Crystal, Symmetry, Case, Method, Remark, Density of states within about 0.2 eV of the Fermi energy [states/eV per atom], Spin polarization near the Fermi level [%], max. atomic spin moment ms [μ_B], Strain energy [meV atom⁻¹], Mean in-plane stress (negative in compression) [GPa]
LaCoNiP₂, "I4̄m2, No. 119", (001) in-plane biaxial strain of +1%, HSE12, doubtful: it relaxed to a cell whose proportions differ from the given one's by over 8%, 0.300, -1.39, 1.872, 1.568, 1.543